Computed values

| crystal | space group | case | theory | density of states within about 0.4 eV of the Fermi level [states/eV per atom] |
|---|---|---|---|---|
| zirconium tantalum aluminum carbide (ZrTaAlC) | P-3m1 | neutral point defect Vac(Al), 32-atom supercell | DFT-PBE | 0.446 |